Calculated properties

Formula	Symmetry	System	Theory	Volume per atom [Å3/atom]
ordered Hf0.25Ti0.75Si	Pmmm	at 2.5 GPa	PET-OMat-S (machine-learned potential)	15.1